{"formula": "antiferroelectric lead(II) zirconate", "case": "Mn interstitial", "xc": "r2SCAN meta-GGA", "distance from the Mn atom to its nearest neighbour, O (charge -4) [Å]": 1.99, "distance from the Mn atom to its nearest neighbour, O (charge -5) [Å]": 1.96}